Calculated properties

crystal, space group, method, remark, energy relative to the P3221 phase [meV per atom]
α-PbO2-type GeO₂, "Pbcn, orthorhombic", SCAN, doubtful: it includes the strain energy of another functional's geometry, -59.04